Relaxed structures from a DFT study of the reaction O-H* + Ti(C5Me5)(OMe)3 → O-Ti(C5Me5)(OMe)2* + MeOH (first ligand exchange) on α-cristobalite SiO2(101) with 4.9 single silanols per nm²

They can include metastable forms, forms that only their symmetry keeps from distorting, and reference structures, such as a clean host or a free molecule. Many lattices were held, and may come from another functional. Learned potentials proposed many of the starting structures, and made any amorphous part.

A slab (12 C, 36 H, 66 O, 32 Si and 1 Ti atoms), relaxed in r2SCAN+rVV10 with the first 40 atoms held:
147
Lattice="12.8567 0 0 -2.0524 12.6918 0 0 0 27.5" pbc="T T F"
H 7.08 2.814 6
H 3.353 5.987 6
H -0.375 9.16 6
H 8.755 12.333 6
H 1.73 0.184 6.474
H 10.859 3.357 6.474
H 7.132 6.53 6.474
H 3.405 9.703 6.474
O 5.86 1.102 7.332
O 2.133 4.275 7.332
O 11.262 7.448 7.332
O 7.535 10.621 7.332
Si 6.589 2.542 7.355
Si 2.862 5.715 7.355
Si -0.866 8.888 7.355
Si 8.264 12.061 7.355
Si 2.254 0.295 7.843
O 9.267 0.518 7.773
Si 11.383 3.467 7.843
O 5.539 3.691 7.773
Si 7.656 6.64 7.843
O 1.812 6.864 7.773
Si 3.929 9.813 7.843
O 10.941 10.037 7.773
O 0 2.816 7.898
O 9.129 5.989 7.898
O 5.402 9.162 7.898
O 1.675 12.335 7.898
Si 5.232 0.017 8.345
O 2.383 1.84 8.29
Si 1.505 3.19 8.345
O 11.512 5.013 8.29
Si 10.634 6.363 8.345
O 7.785 8.186 8.29
Si 6.907 9.536 8.345
O 4.058 11.358 8.29
O 7.806 2.577 8.414
O 4.078 5.75 8.414
O 0.351 8.923 8.414
O 9.481 12.096 8.414
Si 9.111 1.723 8.847
Si 10.776 11.239 8.844
O 10.409 2.681 8.863
Si 5.377 4.89 8.855
O 6.68 5.847 8.865
Si 1.649 8.063 8.854
O 2.953 9.019 8.868
O -0.772 12.187 8.869
O 1.552 3.864 9.805
O 10.682 7.017 9.818
O 6.915 10.159 9.836
O 5.228 0.599 9.857
O 8.957 1.156 10.348
O 5.193 4.298 10.349
O 1.441 7.473 10.345
O 10.516 10.662 10.328
O 0.179 2.124 11.179
Si 0.903 3.572 11.244
O 9.188 5.364 11.192
Si 10.002 6.762 11.25
Si 4.623 0.384 11.343
O 5.45 8.548 11.303
Si 6.266 9.949 11.3
O 1.769 11.67 11.403
O -0.172 4.729 11.592
O 8.998 7.973 11.596
O 3.617 1.607 11.679
O 5.303 11.192 11.652
Si 11.063 10.841 11.835
Si 9.466 1.405 11.865
Si 5.682 4.522 11.879
Si 1.928 7.649 11.88
O -0.341 10.159 11.96
O 10.938 0.79 12.116
O 7.16 3.913 12.121
O 3.4 7.025 12.088
O 9.586 2.978 12.222
O 5.804 6.095 12.221
O -1.622 12.4 12.235
Si 12.497 1.116 12.334
Si 8.701 4.322 12.34
O 2.032 9.201 12.297
O 5.806 0.423 12.446
O 2.063 3.627 12.364
O 11.155 6.738 12.388
Si 4.929 7.447 12.377
O 7.442 9.925 12.413
Si 1.162 10.559 12.418
Si -0.39 5.856 12.734
O 8.418 0.666 12.828
Si 3.366 2.76 12.792
O 0.889 6.84 12.831
Si 8.772 9.078 12.758
O 10.029 10.096 12.838
Si 5.124 12.323 12.812
O 4.651 3.749 12.86
O -0.093 1.829 13.781
O 8.924 5.029 13.799
O 5.056 8.034 13.888
O 1.184 11.088 13.932
H 0.839 1.851 14.063
H 9.835 4.994 14.129
O 2.934 2.139 14.224
O -0.735 5.13 14.157
H 8.678 7.385 14.21
H 5.932 8.333 14.162
O 8.515 8.337 14.186
H -0.42 4.221 14.255
O 5.103 11.707 14.293
H -0.93 9.272 14.382
H -1.378 11.946 14.618
H 3.455 1.445 14.702
H 4.327 11.235 14.655
H -0.097 7.967 15.236
C -0.74 8.84 15.366
O 4.234 0.349 15.708
H 5.614 1.869 15.705
H 11.149 8.489 15.745
Ti 1.684 11.246 15.701
H 10.302 11.248 15.715
C -1.637 11.844 15.675
O 3.319 10.467 15.839
H 0.189 0.148 16.058
H 4.228 8.658 16.217
C 5.293 1.038 16.343
C -0.14 9.832 16.304
H 5.277 10.09 16.295
H 6.15 0.374 16.496
H 1.943 7.841 16.503
C 4.281 9.703 16.532
C -0.549 11.186 16.452
H 2.076 1.203 17.171
C 0.897 9.58 17.239
H 4.967 1.447 17.307
C 1.538 8.245 17.435
C 0.24 11.775 17.479
H 4.122 9.773 17.612
H 0.797 7.525 17.798
C 2.168 0.481 17.986
C 1.141 10.785 17.963
H 2.349 8.279 18.163
H 1.282 0.584 18.623
H 3.036 0.765 18.583
H 2.916 11.712 18.797
C 2.13 10.997 19.065
H 2.618 10.064 19.35
H 1.634 11.391 19.958

A slab (12 C, 36 H, 66 O, 32 Si and 1 Ti atoms), relaxed in r2SCAN+rVV10 with the first 40 atoms held:
147
Lattice="12.8567 0 0 -2.0524 12.6918 0 0 0 27.5" pbc="T T F"
H 7.08 2.814 6
H 3.353 5.987 6
H -0.375 9.16 6
H 8.755 12.333 6
H 1.73 0.184 6.474
H 10.859 3.357 6.474
H 7.132 6.53 6.474
H 3.405 9.703 6.474
O 5.86 1.102 7.332
O 2.133 4.275 7.332
O 11.262 7.448 7.332
O 7.535 10.621 7.332
Si 6.589 2.542 7.355
Si 2.862 5.715 7.355
Si -0.866 8.888 7.355
Si 8.264 12.061 7.355
Si 2.254 0.295 7.843
O 9.267 0.518 7.773
Si 11.383 3.467 7.843
O 5.539 3.691 7.773
Si 7.656 6.64 7.843
O 1.812 6.864 7.773
Si 3.929 9.813 7.843
O 10.941 10.037 7.773
O 0 2.816 7.898
O 9.129 5.989 7.898
O 5.402 9.162 7.898
O 1.675 12.335 7.898
Si 5.232 0.017 8.345
O 2.383 1.84 8.29
Si 1.505 3.19 8.345
O 11.512 5.013 8.29
Si 10.634 6.363 8.345
O 7.785 8.186 8.29
Si 6.907 9.536 8.345
O 4.058 11.358 8.29
O 7.806 2.577 8.414
O 4.078 5.75 8.414
O 0.351 8.923 8.414
O 9.481 12.096 8.414
Si 9.111 1.723 8.847
Si 10.776 11.239 8.844
O 10.409 2.681 8.863
Si 5.377 4.89 8.855
O 6.68 5.847 8.865
Si 1.649 8.063 8.854
O 2.953 9.019 8.868
O -0.772 12.187 8.869
O 1.552 3.864 9.806
O 10.682 7.018 9.817
O 6.916 10.159 9.836
O 5.227 0.597 9.858
O 8.957 1.156 10.348
O 5.193 4.298 10.349
O 1.441 7.474 10.346
O 10.52 10.664 10.33
O 0.182 2.122 11.182
Si 0.905 3.572 11.245
O 9.188 5.364 11.19
Si 10.002 6.762 11.249
Si 4.624 0.384 11.345
O 5.45 8.549 11.304
Si 6.267 9.95 11.3
O 1.77 11.67 11.412
O -0.172 4.728 11.592
O 8.998 7.973 11.595
O 3.618 1.607 11.681
O 5.305 11.193 11.651
Si 11.064 10.841 11.838
Si 9.467 1.406 11.865
Si 5.683 4.522 11.879
Si 1.927 7.65 11.881
O -0.34 10.161 11.967
O 10.939 0.791 12.115
O 7.161 3.913 12.12
O 3.4 7.026 12.088
O 9.586 2.979 12.221
O 5.804 6.096 12.22
O -1.623 12.399 12.242
Si 12.498 1.116 12.337
Si 8.701 4.323 12.338
O 2.032 9.201 12.302
O 5.809 0.425 12.446
O 2.064 3.628 12.364
O 11.155 6.738 12.387
Si 4.929 7.447 12.378
O 7.443 9.926 12.414
Si 1.163 10.56 12.428
Si -0.39 5.855 12.734
O 8.42 0.666 12.829
Si 3.367 2.761 12.793
O 0.889 6.839 12.831
Si 8.771 9.077 12.758
O 10.029 10.095 12.839
Si 5.127 12.324 12.811
O 4.652 3.749 12.861
O -0.094 1.83 13.784
O 8.924 5.03 13.797
O 5.057 8.034 13.888
O 1.187 11.086 13.943
H 0.838 1.851 14.067
H 9.835 4.997 14.126
O 2.935 2.14 14.225
O -0.735 5.129 14.156
H 8.674 7.381 14.206
H 5.934 8.331 14.162
O 8.513 8.334 14.185
H -0.423 4.219 14.253
O 5.106 11.706 14.291
H -0.936 9.3 14.393
H 3.453 1.444 14.702
H 4.332 11.234 14.655
H -1.425 11.89 14.655
H -0.111 7.98 15.232
C -0.746 8.858 15.372
O 4.234 0.35 15.72
H 5.544 1.931 15.742
Ti 1.69 11.247 15.712
C -1.628 11.862 15.728
H 11.141 8.512 15.752
O 3.329 10.472 15.842
H 10.285 11.32 15.853
H 0.27 0.197 16.063
H 4.239 8.663 16.215
C 5.29 1.052 16.346
C -0.134 9.836 16.317
H 5.287 10.096 16.297
H 6.181 0.42 16.423
H 1.947 7.838 16.474
C 4.291 9.707 16.533
C -0.533 11.191 16.483
H 2.125 1.195 17.23
C 0.909 9.567 17.241
H 4.993 1.392 17.345
C 1.548 8.228 17.415
C 0.265 11.762 17.513
H 4.133 9.774 17.613
H 0.808 7.503 17.77
C 2.2 0.462 18.038
C 1.163 10.762 17.98
H 2.363 8.251 18.137
H 3.063 0.73 18.65
H 1.306 0.565 18.664
H 2.937 11.674 18.832
C 2.152 10.952 19.085
H 2.641 10.014 19.351
H 1.655 11.327 19.985

A slab (12 C, 36 H, 66 O, 32 Si and 1 Ti atoms), relaxed in r2SCAN+rVV10 with the first 40 atoms held:
147
Lattice="12.8567 0 0 -2.0524 12.6918 0 0 0 27.5" pbc="T T F"
H 7.08 2.814 6
H 3.353 5.987 6
H -0.375 9.16 6
H 8.755 12.333 6
H 1.73 0.184 6.474
H 10.859 3.357 6.474
H 7.132 6.53 6.474
H 3.405 9.703 6.474
O 5.86 1.102 7.332
O 2.133 4.275 7.332
O 11.262 7.448 7.332
O 7.535 10.621 7.332
Si 6.589 2.542 7.355
Si 2.862 5.715 7.355
Si -0.866 8.888 7.355
Si 8.264 12.061 7.355
Si 2.254 0.295 7.843
O 9.267 0.518 7.773
Si 11.383 3.467 7.843
O 5.539 3.691 7.773
Si 7.656 6.64 7.843
O 1.812 6.864 7.773
Si 3.929 9.813 7.843
O 10.941 10.037 7.773
O 0 2.816 7.898
O 9.129 5.989 7.898
O 5.402 9.162 7.898
O 1.675 12.335 7.898
Si 5.232 0.017 8.345
O 2.383 1.84 8.29
Si 1.505 3.19 8.345
O 11.512 5.013 8.29
Si 10.634 6.363 8.345
O 7.785 8.186 8.29
Si 6.907 9.536 8.345
O 4.058 11.358 8.29
O 7.806 2.577 8.414
O 4.078 5.75 8.414
O 0.351 8.923 8.414
O 9.481 12.096 8.414
Si 9.11 1.721 8.85
Si 10.777 11.24 8.841
O 10.409 2.679 8.864
Si 5.376 4.892 8.858
O 6.681 5.846 8.866
Si 1.646 8.063 8.852
O 2.953 9.016 8.868
O -0.772 12.189 8.868
O 1.553 3.868 9.802
O 10.661 7.009 9.824
O 6.955 10.148 9.836
O 5.232 0.592 9.863
O 1.413 7.478 10.34
O 10.532 10.661 10.325
O 8.95 1.148 10.35
O 5.183 4.331 10.364
O 0.166 2.128 11.163
Si 0.9 3.571 11.237
O 9.206 5.354 11.239
Si 4.631 0.365 11.349
Si 10.007 6.761 11.273
O 5.458 8.537 11.287
Si 6.298 9.925 11.287
O 1.783 11.648 11.402
O -0.171 4.726 11.593
O 9.003 7.969 11.635
O 5.325 11.173 11.598
O 3.628 1.584 11.698
Si 11.079 10.855 11.829
Si 9.459 1.381 11.871
Si 5.671 4.53 11.9
Si 1.93 7.633 11.865
O 3.406 7.002 12.008
O -0.331 10.159 11.969
O 10.939 0.777 12.109
O 7.148 3.912 12.111
O 9.559 2.95 12.24
O -1.599 12.417 12.215
Si 12.497 1.118 12.322
O 5.783 6.093 12.304
O 2.045 9.182 12.305
O 2.063 3.612 12.353
Si 8.688 4.304 12.366
O 11.181 6.746 12.389
Si 4.915 7.455 12.369
O 7.442 9.893 12.43
Si 1.176 10.543 12.423
O 5.815 0.382 12.457
Si -0.378 5.851 12.74
O 8.426 0.609 12.835
Si 3.36 2.748 12.796
O 0.913 6.822 12.834
Si 8.803 9.092 12.79
O 10.034 10.139 12.831
Si 5.132 12.266 12.785
O 4.645 3.735 12.869
O -0.099 1.832 13.769
O 8.862 4.972 13.842
O 5.047 8.066 13.871
O 1.215 11.076 13.937
H 5.166 9.019 13.967
H 0.833 1.86 14.053
O 2.912 2.139 14.227
H -0.439 4.202 14.242
O -0.713 5.125 14.163
H 9.772 5.058 14.159
O 5.1 11.514 14.21
H 8.287 7.565 14.328
O 8.723 8.422 14.263
H -0.906 9.239 14.356
H -1.39 11.961 14.605
H 3.426 1.448 14.717
H 4.279 11.28 14.69
H -0.078 7.945 15.232
C -0.73 8.813 15.346
H 10.29 11.167 15.632
C -1.677 11.804 15.648
O 4.184 0.365 15.736
H 11.153 8.458 15.703
Ti 1.653 11.256 15.718
H 5.502 1.937 15.82
O 3.317 10.531 15.897
H 0.096 0.082 16.062
H 4.227 8.725 16.306
C -0.156 9.813 16.29
C 5.215 1.059 16.408
H 5.27 10.162 16.386
C -0.587 11.161 16.436
H 6.097 0.418 16.527
H 1.95 7.852 16.511
C 4.271 9.774 16.611
H 1.975 1.182 17.167
C 0.875 9.577 17.238
H 4.88 1.398 17.395
C 1.534 8.252 17.44
C 0.179 11.759 17.475
H 4.097 9.85 17.688
H 0.802 7.521 17.799
C 2.074 0.462 17.983
C 1.087 10.783 17.971
H 2.341 8.3 18.172
H 1.179 0.546 18.61
H 2.93 0.762 18.59
H 2.845 11.718 18.835
C 2.052 11.005 19.092
H 2.533 10.075 19.397
H 1.537 11.408 19.969

A slab (12 C, 36 H, 66 O, 32 Si and 1 Ti atoms), relaxed in r2SCAN+rVV10 with the first 40 atoms held:
147
Lattice="12.8567 0 0 -2.0524 12.6918 0 0 0 27.5" pbc="T T F"
H 7.08 2.814 6
H 3.353 5.987 6
H -0.375 9.16 6
H 8.755 12.333 6
H 1.73 0.184 6.474
H 10.859 3.357 6.474
H 7.132 6.53 6.474
H 3.405 9.703 6.474
O 5.86 1.102 7.332
O 2.133 4.275 7.332
O 11.262 7.448 7.332
O 7.535 10.621 7.332
Si 6.589 2.542 7.355
Si 2.862 5.715 7.355
Si -0.866 8.888 7.355
Si 8.264 12.061 7.355
Si 2.254 0.294 7.843
O 9.266 0.518 7.774
Si 11.383 3.467 7.843
O 5.539 3.691 7.774
Si 7.656 6.64 7.843
O 1.812 6.864 7.774
Si 3.929 9.813 7.843
O 10.942 10.037 7.774
O 0 2.816 7.898
O 9.129 5.989 7.898
O 5.402 9.162 7.898
O 1.675 12.335 7.898
Si 5.232 0.017 8.345
O 2.383 1.84 8.29
Si 1.505 3.19 8.345
O 11.512 5.013 8.29
Si 10.634 6.363 8.345
O 7.785 8.186 8.29
Si 6.907 9.536 8.345
O 4.058 11.358 8.29
O 7.806 2.577 8.414
O 4.078 5.75 8.414
O 0.351 8.923 8.414
O 9.48 12.096 8.414
Si 9.109 1.722 8.849
Si 5.38 4.892 8.847
O 10.409 2.68 8.866
O 6.68 5.851 8.866
Si 1.651 8.067 8.859
O 2.956 9.019 8.866
Si 10.775 11.237 8.851
O -0.774 12.188 8.869
O 5.238 0.647 9.829
O 1.539 3.822 9.83
O 10.683 7.01 9.819
O 6.905 10.165 9.834
O 5.203 4.288 10.333
O 10.518 10.662 10.337
O 8.943 1.154 10.352
O 1.461 7.513 10.368
O 0.097 2.141 11.243
O 9.181 5.362 11.202
Si 9.993 6.764 11.246
Si 4.6 0.413 11.293
Si 0.874 3.562 11.272
O 5.44 8.573 11.326
Si 6.261 9.97 11.3
O 1.788 11.676 11.307
O 3.578 1.623 11.624
O -0.155 4.766 11.599
O 8.98 7.975 11.567
O 5.297 11.214 11.644
Si 9.431 1.399 11.876
Si 5.675 4.535 11.86
Si 1.927 7.704 11.912
Si 11.062 10.837 11.852
O -0.324 10.199 11.96
O 7.147 3.923 12.144
O 10.885 0.762 12.159
O 9.564 2.971 12.23
O 5.795 6.109 12.184
O 3.395 7.077 12.153
Si 8.693 4.323 12.349
O 2.035 9.256 12.345
O -1.661 12.396 12.255
O 5.783 0.485 12.39
Si 12.446 1.096 12.381
O 2.015 3.578 12.418
O 11.136 6.749 12.392
Si 4.939 7.465 12.402
O 7.454 9.959 12.396
Si 1.176 10.629 12.393
Si -0.392 5.892 12.74
Si 8.761 9.074 12.736
O 8.364 0.684 12.849
Si 3.364 2.75 12.77
O 4.619 3.775 12.817
O 0.871 6.893 12.842
O 10.043 10.056 12.846
Si 5.06 12.338 12.792
O 8.925 5.014 13.816
O 1.132 11.311 13.849
O -0.161 1.763 13.852
O 5.151 8.007 13.919
H 9.845 4.993 14.124
O 8.431 8.303 14.138
H 0.743 1.677 14.193
O 3.074 2.09 14.224
O -0.748 5.162 14.159
H 8.693 7.374 14.188
H 6.07 8.173 14.173
O 4.868 11.68 14.233
H -0.367 4.287 14.301
H 6.543 2.576 14.49
H 1.83 11.244 14.531
H 3.758 1.524 14.625
H 7.619 11.955 14.777
H 7.187 10.283 15.13
H 8.849 1.663 15.289
C 5.99 2.461 15.43
H 5.141 3.15 15.416
O 5.521 1.132 15.563
C 7.468 11.233 15.583
H 1.431 9.518 15.838
Ti 4.201 12.172 15.894
O 2.721 11.1 16.035
H 8.432 11.086 16.086
H 6.647 2.731 16.259
H 5.112 9.02 16.273
C 9.023 1.511 16.36
H 10.095 1.325 16.478
C 2.098 9.962 16.584
C 6.437 11.697 16.551
C 8.242 0.359 16.906
H 8.788 2.446 16.87
H 2.838 9.21 16.874
C 5.532 9.376 17.22
H 6.546 8.972 17.288
C 5.565 10.869 17.306
H 1.503 10.239 17.46
C 7.21 0.372 17.885
H 4.947 8.939 18.031
C 4.768 11.715 18.13
H 5.62 1.778 18.3
H 7.246 2.447 18.446
C 6.645 1.551 18.608
H 2.824 11.879 19.048
H 3.5 10.25 19.067
C 3.752 11.307 19.145
H 6.625 1.359 19.685
H 4.131 11.482 20.159
